Computed values

At the optB86b-vdW level, ClH$_{2}$I$_{3}$P$_{2}$ (space group P1) shows a theoretical E$_{g}$ of 2.03 eV.
At the r2SCAN+U level, Ge$_{2}$MgNi$_{3}$O$_{8}$ (space group R$\bar{3}$m) shows a max. atomic moment of 1.69 μ_B, a μ$_{0M}$ of 0.00 T and an energy gain of the FM state over the most stable alternative spin configuration of -7 meV per magnetic atom.